DFT results

DD-r²SCAN predicts that yttrium incorporated on the germanium sublattice in α-quartz GeO2 in P3121, trigonal (net spin 1 μB at charge 0 and 0 μB at charge -1) (remark: the same atoms are lower as another defect; one vibration describes it poorly; such barriers missed their lab check, and real ones can be far lower) has an Eb,n (classical, CC diagram, q = 0 before capture) of 2.10 eV, a Marcus barrier for electron capture in charge state 0 of 1.09 eV and a Marcus hole-capture barrier, q = -1 of 0.23 eV.